Q: What does PBEsol give for monoclinic Pt1 Rh1 Ru2 (P2/m, monoclinic) (remark: without LO-TO splitting)?
A: The top zone-centre optical mode is 231 cm^-1.

Q: What does MS-B86bl give for rhombohedral B1 N1 Zr3 (R32, rhombohedral)?
A: The calculated electronic band gap is 0.00 eV.